Computed values

Formula & Space group & Case & Theory & Remark & Hole effective mass (harmonic mean over directions) [mₑ] \\
\hline
Li2TaNbO6 & R3, No. 146 & uniaxial ε_[1-100] = +4.5%, ε⊥ = 0 & PBE & doubtful & 2.063 \\